{"compound": "aqueous-phase silicon–nitrogen bond scission by OH⁻ in silicon oxynitride modeled as the Si(NHSiH3)(OSiH3)(OH)-NHSiH3 cluster", "system": "microsolvated by 3 extra waters, 1 mol/L etchant, associative route", "method": "ωB97M-V/C-PCM//B3LYP-D4", "remark": "this method missed its lab check", "ΔGRC relative to isolated reactants (T = 25 °C) [kJ/mol]": -1.7, "ΔG‡(TS1) vs. separated reactants (Si–O formation, 25 °C) [kJ/mol]": 35.3, "ΔG of the first intermediate (adduct) vs. separated reactants at 25 °C [kJ/mol]": 0.5, "Gibbs energy ΔG of transition state 2 (transfer of hydrogen) relative to the infinitely separated reactants at 25 °C [kJ/mol]": 34.4, "Gibbs free energy of the second intermediate (adduct) relative to the separated reactants at 25 °C [kJ/mol]": 28.7, "G(product complex) − G(separated reactants) at 25 °C [kJ/mol]": -38.4}
{"compound": "aqueous conversion of [Zr(NH2O)(OH)3(H2O)2] (distorted pentagonal bipyramidal, singlet, ligand bound by 1 O on N and 1 amine N) to [Zr(NH2OH)(OH)4(H2O)] (octahedral, singlet, ligand bound by 1 O on N, protonated at amine N)", "system": "balanced by liquid water; ligand, in any protonation state: hydroxylamine", "method": "LC-ωPBE-D3(BJ)/SMD//B3LYP-D4 with no outer waters", "remark": "not checked against measurements", "ΔG°(25 °C) [kJ/mol]": -8.0}
{"compound": "P21/c ZrO2 with 3.12% of the cations replaced by Mg, charge-balanced by O vacancies at 1.56% site concentration", "system": "in-plane cell vectors of the polar phase's (111) plane scaled by 0% biaxial strain, own orientation of lowest energy, one special quasi-random Zr31MgO63 cell", "method": "r²SCAN", "remark": "not checked against measurements; the monoclinic phase is strongly distorted", "shortest lattice parameter of the pseudocubic cell [Å]": 5.105, "middle pseudocubic lattice parameter [Å]": 5.202, "maximum pseudocubic lattice parameter [Å]": 5.410}
{"compound": "polar o-Hf0.5Zr0.5O2 with 6.25% of the cations replaced by Sc and 1.56% of the O sites left vacant as compensation", "system": "ε_biax = -3%, (001) film, one Hf15Zr15Sc2O63 SQS, monodomain, axes: 1 long, 3 along P (P = 0 in fluorite)", "method": "PBEsol", "remark": "not checked against measurements", "e31 piezoelectric coefficient [C/m²]": -0.28, "e32 piezoelectric coefficient [C/m²]": -1.69, "e15 piezoelectric coefficient [C/m²]": 0.08, "e24 piezoelectric coefficient [C/m²]": 0.93}
{"compound": "gaseous Zn(OMe)", "system": "name: methoxozinc", "method": "r2SCAN-D4//ωB97X-D3(BJ)", "remark": "not checked against measurements", "IE_v [eV]": 8.55, "vertical electron affinity [eV]": 1.42, "electron affinity E(optimized neutral) − E(optimized anion) [eV]": 1.59, "vertical detachment energy (VDE) of the anion [eV]": 1.77}
{"compound": "CaF2(111)", "system": "ligand transfer F* + BCl3 → Cl* + BFCl2, which hands Cl to a top Ca atom (originally bonded to 7 F), 1.52 nm² surface cell", "method": "r2SCAN+rVV10", "remark": "this method missed its lab check on barriers; a lower path may exist; the saddle may be that of another motion", "intrinsic activation energy (relative to the adsorbed reactant) [eV]": 0.32, "apparent activation barrier relative to the separated reactants [eV]": -1.04, "reverse barrier from the adsorbed products [eV]": 0.11, "Ea,overall (largest rise from any state to a later one, incl. desorption) [eV]": 0.56}
{"compound": "elementary step TaBr4* → TaBr3* + Br* on the N-terminated (10-11) surface of ε-phase TaN", "method": "RPBE//rev-vdW-DF2", "Ea from the adsorbed reactant [eV]": 0.33}
{"compound": "aniline adsorbed on bare C54-TiSi2(001)", "system": "adsorbed without dissociation, 0.64/nm²", "method": "rev-vdW-DF2", "remark": "the thin slab distorts; the surface is metastable, as it has a lower form; a bond of the surface opens", "shortest N(adsorbate)-Ti(surface) bond length [Å]": 2.31}
{"compound": "InGaZnO4 (amorphous)", "system": "O atom (bonded to 2 In and 1 Ga at 1.82 to 2.16 Å), quenched, defect-free, sample ID 2", "method": "r²SCAN", "remark": "such values missed their lab check; a learned potential made the glass", "nuclear quadrupole coupling constant C_Q of ¹⁷O [MHz]": 3.72, "asymmetry parameter η of the electric field gradient tensor": 0.88}
{"compound": "SiH/MoSi2(110) adlayer (tetragonal, Mo/Si-terminated substrate)", "system": "surface cell area 1.25 nm²", "method": "RPBE//rev-vdW-DF2", "remark": "not checked against measurements", "adlayer formation energy per adsorbate at 0.8/nm², with gaseous SiH4 and H2 as reference states [eV]": -0.41, "adlayer formation energy per adsorbate at 2.4/nm², with gaseous SiH4 and H2 as reference states [eV]": -0.29, "adlayer formation energy per adsorbate at 5.6/nm², with gaseous SiH4 and H2 as reference states [eV]": -0.29, "adlayer formation energy per adsorbate at 8.0/nm², with gaseous SiH4 and H2 as reference states [eV]": -0.24, "adlayer formation energy per adsorbate at 12.0/nm², with gaseous SiH4 and H2 as reference states [eV]": -0.16, "adlayer formation energy per adsorbate at 12.8/nm², with gaseous SiH4 and H2 as reference states [eV]": -0.06}
{"compound": "amorphous InGaZnO_x (In/Ga/Zn molar ratio 2/1/1)", "system": "O vacancy holding one H (charge -1; with two electrons trapped on metals)", "method": "r²SCAN", "remark": "not checked against measurements; a learned potential made the glass; without the cell's charged background, about 0.2 eV higher per unit of positive charge; with the core hole its sign may differ; most sites may ionize in a larger cell; some sites aren't minima in HSE06; some sites include a lasting rearrangement of the glass; most sites are probably less stable than at charge +1", "initial-state O 1s core-level shift (CLS) in binding energy versus the same atoms in the pristine host, averaged first over O within a 4 Å radius of the defect and then over 17 defect sites [eV]": -0.04, "initial-state chemical shift of the O 1s binding energy (average for neighbouring O atoms up to 4 Å from the defect, relative to their own defect-free values, lower end of the range over 17 sites) [eV]": -0.24, "initial-state O 1s BE shift (avg. over O within 4 Å of the defect vs. same atoms without it, max. of 17 sites) [eV]": 0.17}
{"compound": "CaTiO3-based perovskite alloy with 1 Y on the Ti sublattice and 1 F on the O sublattice per 8 formula units", "system": "most favorable arrangement found, cell and ions relaxed, space group P1, referred to pseudo-cubic axes a ≤ b ≤ c", "method": "LDA", "remark": "the same calculation in r2SCAN+rVV10 missed its lab check; the cell is polar, so this may be a frozen ferroelectric's response", "wavenumber of the soft transverse optical phonon polarised along a [cm-1]": 139, "soft-mode frequency along the b axis [cm-1]": 96, "soft-mode frequency along the c axis [cm-1]": 114, "soft-mode fraction of the ionic dielectric constant along a": 0.12, "soft-mode dielectric strength normalised to the sum over all polar phonons (E ∥ b)": 0.28, "fractional soft-mode contribution to ε_ion along c": 0.12}